Calculated properties

Crystal  System  Functional  Remark  Result
4H-SiC  pair made of a beryllium atom occupying a silicon lattice site and a hydrogen interstitial defect, 4H polytype, charge 0, spin 1/2, on the quasi-cubic site of Si, about C1 symmetry, nucleus: C with 3 Si at 1.86 to 1.87 Å and 1 Be at 1.93 Å, with the most spin  HSE06  -  smallest-magnitude principal value of the ¹³C hyperfine tensor 0.48 MHz; intermediate-magnitude principal value of the ¹³C hyperfine tensor 0.59 MHz; principal ¹³C hyperfine coupling constant of largest magnitude 87.9 MHz; core-polarization contribution to the ¹³C isotropic hyperfine coupling constant -33.4 MHz
Ru(acac)3(a) + H(a) = Ru(acac)2(a) + Hacac(a) on Ru(10-11)  Hacac: acetylacetone (enol), acac: acetylacetonate  rev-vdW-DF2  this method missed its lab check; close to its periodic image, so may depend on the cell's size; the saddle is only one stage's, and another may be higher; the barrier may be far too high, as the path may not begin at the reactant's lowest pose; DFT didn't follow the whole path  E<sub>a</sub> relative to separately adsorbed reactants 1.47 eV
aqueous-phase scission of the titanium–oxygen bond in Ti(OH)<sub>3</sub>-OTi(OH)<sub>3</sub> (a molecular model for TiO<sub>2</sub>) by H<sub>2</sub>O<sub>2</sub> (whose oxygen–oxygen bond stays intact)  explicit solvation by 3 extra H2O, etchant conc. 1 M, alternate mechanism to the lowest found, via initial addition of the new ligand to the metal  LC-ωPBE-D3(BJ)/SMD//B3LYP-D4  this method missed its lab check; the metal has fewer neighbors than in many solids, so may react far more easily than its film; the metal may hold too few waters; ωB97M-V's barriers on metals are below measured ones; forms with a further bridge, which can be much lower, were left out  overall free-energy barrier ΔG‡ (25 °C, largest climb from the reactants or any earlier minimum) 44.0 kJ mol⁻¹
amorphous multicomponent oxide with In, Ga and Zn cations in a mole ratio of 3:1:1  O atom (bonded to 3 In and 1 Ga at 1.87 to 2.35 Å), quenched structure 7, no defects  LAK on r2SCAN geometries  such values missed their lab check; a learned potential made the glass  ¹⁷O quadrupolar coupling constant C_Q 3.14 MHz